First-principles data

r²SCAN, with a whole hole run on GaSO3Cl2F in P-1, element: F, hole: whole finished: first inflection point of the F K-edge with a full core hole = 688.7 eV, F K-edge first-peak energy with a full core hole = 689.1 eV, σ_abs at the first F K-edge XAS peak (FCH) = 1.764 Mb, energy of the strongest F K-edge peak (full core hole) = 689.1 eV